formula & system & theory & remark & result \\
\hline
MoCl5 adsorbed on Mo(110)-(2×1)-O with 0.5 ML O in threefold hollows & adsorbed without dissociation, 0.89/nm² & rev-vdW-DF2 & not checked against measurements; partly dissociated, with a bond stretched by over 18%; at best metastable, as a reacted form is lower in r2SCAN+rVV10 & adsorption energy (negative if bound) -1.96 eV \\
RhCl(CO)2(ads) on CH3-precovered Rh(111) with a CH3 areal density of 6.0 × 10^14 cm⁻² & surface cell area 1.01 nm² & optB88-vdW//rev-vdW-DF2 & the same calculation in rev-vdW-DF2 missed its lab check on clean surfaces; the search may have missed a lower arrangement of the layer & adsorption energy (negative if bound) -3.13 eV; change in adsorption energy from the clean surface (positive if weaker) 0.40 eV \\